[DFT-r2SCAN] CaHfCu4Al2 (P-6m2), Mo substituting for Hf, 1 in 4: ΔE_sub = 1.77 eV
[DFT-HSE06] Ca1 Fe1 Ir1 P2 (I-4m2), S atom occupying a P lattice site (SP), substituted fraction x = 1/10 (remark: doubtful: the cells may differ in a second way, such as a distortion that only some of them made, so their differences needn't come from the stated change): ΔE_sub = 1.38 eV
[PET-MAD-S 1.6 (machine-learned potential)] Al1 Cu4 Ga1 Sc1 Ti1 (P4/mmm), Pb atom occupying an Al lattice site (PbAl), substituted fraction x = 1/4: ΔE_sub = 1.76 eV
[DFT-HSE06] Al4 As5 In4 Sb3 (Cm), P atom occupying an As lattice site (PAs) (site 3 of 5), substituted fraction x = 1/10 (remark: doubtful: it includes the strain energy of another functional's geometry): ΔE_sub = 0.06 eV
[mBEEF] Cu3 Pt1 (I4/mmm), Li atom occupying a Cu lattice site (LiCu) (site 2 of 2), substituted fraction x = 1/24 (remark: doubtful: it includes the strain energy of another functional's geometry): ΔE_sub = -0.71 eV
[PET-OMat-S (machine-learned potential)] alpha′-digallium trisulfide (Cc), Al atom occupying a Ga lattice site (AlGa) (site 1 of 2), substituted fraction x = 1/16: ΔE_sub = -0.98 eV
[DFT-PBEsol] Cu3Au-type Pd3Sn, Ir atom occupying a Pd lattice site (IrPd), substituted fraction x = 1/24: ΔE_sub = 1.18 eV
[vdW-DF3-opt1] Ti3Nb3Ge4 (C2), Sb substituting for Ge (site 2 of 3), 1 in 12 (remark: doubtful: it includes the strain energy of another functional's geometry): ΔE_sub = 1.38 eV